a monoclinic HgCsBrI2(100) slab (P21/m) (7.8 Å thick) was studied in HSE, where its computed bandgap energy equals 3.61 eV.

a monoclinic Mg6SSe5(010) slab (C2/m) (11.5 Å thick) was studied in GAM, where its computed bandgap energy equals 1.25 eV.

a tetragonal GaCuPd(100) slab (I4mm) (7.7 Å thick) was studied in LDA, where its computed bandgap energy equals 0.00 eV.

Within HSE03, a monoclinic Y2OS2(001) slab (P21/c) (13.4 Å thick) is found to have a computed bandgap energy of 3.33 eV.

Within AM05, a tetragonal Ag3NiHf2(110) slab (P4mm) (7.2 Å thick) is found to have a computed bandgap energy of 0.00 eV.

Within PBEsol0, cubic ordered Mg0.75Cd0.25S (P-43m) is found to have a computed bandgap energy of 4.41 eV.

When bulk Ga2Se3 (β, Cc) is measured, the band gap is 1.96 eV (300 K, indirect, electroabsorption). Within HSE06+D3(BJ), a 2D sheet of monoclinic Ga2Se3 (digallium triselenide) (C2/m) (1L) is found to have a computed bandgap energy of 2.09 eV.

Within HSE12, orthorhombic PdNi2Pt3Ca3Ge6 (F222) is found to have a computed bandgap energy of 0.00 eV.

Hg6Cd2Se3STe4 (Pm) was studied in HSE, where its computed bandgap energy equals 0.00 eV.

Lu4PdPt3Si4 (C2) was studied in BEEF-vdW, where its computed bandgap energy equals 0.00 eV.

Within mTASK, a (100) film of PtTe5 (about 10 Å thick) is found to have a computed bandgap energy of 0.00 eV.

A slab model of the (001) surface of CuBaSe2 (ca. 9 Å thick, in the ordered crystal's own setting, outermost Se sites occupied by S) was studied in HSE, where its computed bandgap energy equals 0.00 eV.

a monoclinic Y6PSe3S2(010) slab (C2/m) (17.7 Å thick) was studied in HISS, where its computed bandgap energy equals 0.00 eV.

Within HSE12s, monoclinic Bi2RhY (C2/m) is found to have a computed bandgap energy of 0.00 eV.

cubic BiAgMg (F-43m) was studied in HSE, where its computed bandgap energy equals 0.00 eV.

Within GGA-PBEsol, the (010) surface of monoclinic NaNiO2 (sodium nickelate) (P21/c) (7.5 Å thick) is found to have a computed bandgap energy of 0.00 eV.